Simulation summary

1. BeCo2Al6O12 in R-3m: r2SCAN+U, with HSE06's ε∞ static k value 9
2. BaCaLa6Sc4Mg4Ge8H6 in P4mm: r²SCAN heat of formation -0.8 eV per atom
3. KMg₂BiTe in #58: HSE06+D3 theoretical bandgap energy 1.9 eV
4. Pt₄CuAl in #65: r²SCAN theoretical density 16.91 g/cm3, decomposition energy ΔEd (compound minus competing phases) 11 meV/atom, cohesive energy Ec 5.58 eV per atom, DOS(EF) 0.49 per eV per atom
5. NaScPd₂ in #225: r²SCAN cell volume per atom 17 Å^3/atom
6. Mo₁₃N₂₄ in #187: r²SCAN theoretical density 7.47 g/cm3, decomposition energy ΔEd (compound minus competing phases) 55 meV/atom, cohesive energy Ec 5.48 eV per atom, DOS(EF) 0.08 per eV per atom
7. scandium niobate (ScNbO₄) in #12: GGA-PBEsol incompressibility 164 GPa
8. Ti₃SiN₂ in #194, v_N⁰, under nitrogen-rich conditions: r²SCAN defect formation enthalpy ΔHf 3.4 eV